| formula | system | method | remark | atomic s spin population ρs in the PAW sphere [electrons] | α minus β p-electron population in the atom's PAW sphere [electrons] | atomic d spin population ρd within the PAW radius [electrons] |
|---|---|---|---|---|---|---|
| amorphous-phase InGaZnO₄ | In atom (neighbours O at 2.06, 2.06, 2.11 and 2.14 Å; nearest metal Ga at 3.02 Å; 2.18 Å from the defect) at an O vacancy (charge +1; the missing O was bonded to 3 In; nearest metals In at 1.9 Å, In at 2.0 Å, In at 2.2 Å, Zn at 3.1 Å and In at 3.2 Å) | HSE06 on r2SCAN geometries | a learned potential made the glass; it may ionize in a larger cell; this form is never the stable one in HSE06 | 0.009 | 0.004 | 0.003 |